Simulation summary

Li₂BaSrH₆ (space group P4/mmm) | DFT-r2SCAN | formation energy per atom -0.6 eV atom⁻¹
CaEu4F10 (space group Immm) | DFT-r2SCAN | formation energy per atom -4.1 eV atom⁻¹
Na₂Sn₂Sb (space group P1̄) | DFT-r2SCAN | formation energy per atom -0.2 eV atom⁻¹
KTaF₆ (potassium hexafluorotantalate) (space group R3̄) | r2SCAN0 | formation energy per atom -3.6 eV atom⁻¹